DFT results

Compound; Symmetry; Theory; Result
Cl₇Cs₂Ge₂Rb; C2/m; r2SCAN+rVV10; "me* (DOS) 0.98 m_e; effective conduction band density of states (300 K) 2.4e+19 per cm³; energy separation to the next conduction band 0.00 eV; mh* 0.38 m_e; hole DOS effective mass 0.63 m_e; effective DOS Nv (T = 300 K) 1.2e+19 per cm³"
C₃H₇N₃O₃S; P2₁/c; r2SCAN+rVV10; "me* (DOS) 11 m_e; effective conduction band density of states (300 K) 8.9e+20 per cm³; energy separation to the next conduction band 0.00 eV; hole DOS effective mass 29 m_e; effective DOS Nv (T = 300 K) 3.9e+21 per cm³; VB1–VB2 splitting 0.00 eV"
InMoO₆Sn; P4₂nm; r2SCAN+U; "me* (DOS) 4.4 m_e; effective conduction band density of states (300 K) 2.3e+20 per cm³; gap to the next-higher conduction band in the same spin channel 0.27 eV; mh* 2.6 m_e; hole DOS effective mass 5.1 m_e; effective DOS Nv (T = 300 K) 2.9e+20 per cm³"
BaO₄SrTc; I4mm; r²SCAN; "me* (DOS) 1.3 m_e; effective conduction band density of states (300 K) 3.7e+19 per cm³; gap to the next-higher conduction band in the same spin channel 0.07 eV; mh* 1.8 m_e; hole DOS effective mass 3.9 m_e; effective DOS Nv (T = 300 K) 1.9e+20 per cm³"
EuAsO2I; P21/m; r²SCAN; "me* (DOS) 2.8 m_e; effective conduction band density of states (300 K) 1.2e+20 per cm³; gap to the next-higher conduction band in the same spin channel 0.50 eV; energy of the opposite-spin conduction band minimum above the CBM 0.02 eV; hole DOS effective mass 23 m_e; effective DOS Nv (T = 300 K) 2.8e+21 per cm³"
C₁₆H₁₆O₅S; P-1; r2SCAN+rVV10; "me* (DOS) 17 m_e; effective conduction band density of states (300 K) 1.8e+21 per cm³; energy separation to the next conduction band 0.39 eV; mh* 13 m_e; hole DOS effective mass 11 m_e; effective DOS Nv (T = 300 K) 9.2e+20 per cm³"
Na2SrNpO4; P2/m; r²SCAN; "me* (DOS) 2.3 m_e; effective conduction band density of states (300 K) 8.7e+19 per cm³; gap to the next-higher conduction band in the same spin channel 0.14 eV; energy of the opposite-spin conduction band minimum above the CBM 0.34 eV; mh* 6.5 m_e; hole DOS effective mass 6.4 m_e"
CH₃N₄NaO₂; P2₁/c; r2SCAN+rVV10; "me* (DOS) 12 m_e; effective conduction band density of states (300 K) 1e+21 per cm³; energy separation to the next conduction band 0.00 eV; mh* 7.5 m_e; hole DOS effective mass 10 m_e; effective DOS Nv (T = 300 K) 8.2e+20 per cm³"
BaBr₅Cs₂Li; Cmc2₁; r2SCAN+rVV10; "me* (DOS) 1.1 m_e; effective conduction band density of states (300 K) 2.9e+19 per cm³; energy separation to the next conduction band 0.09 eV; mh* 13 m_e; hole DOS effective mass 14 m_e; effective DOS Nv (T = 300 K) 1.3e+21 per cm³"
Br₆Na₂Tc; P2₁/c; r2SCAN+rVV10; "me* (DOS) 4.6 m_e; effective conduction band density of states (300 K) 2.5e+20 per cm³; gap to the next-higher conduction band in the same spin channel 0.05 eV; mh* 4.4 m_e; hole DOS effective mass 6.4 m_e; effective DOS Nv (T = 300 K) 4e+20 per cm³"
Ba2SrBN3; P4/mmm; r²SCAN; "me* (DOS) 0.53 m_e; effective conduction band density of states (300 K) 9.8e+18 per cm³; energy separation to the next conduction band 0.64 eV; mh* 0.79 m_e; hole DOS effective mass 1.7 m_e; effective DOS Nv (T = 300 K) 5.5e+19 per cm³"
Dy₂S₄Zn; Pnma; r²SCAN; "me* (DOS) 0.95 m_e; effective conduction band density of states (300 K) 2.3e+19 per cm³; energy separation to the next conduction band 0.00 eV; mh* 0.85 m_e; hole DOS effective mass 0.94 m_e; effective DOS Nv (T = 300 K) 2.3e+19 per cm³"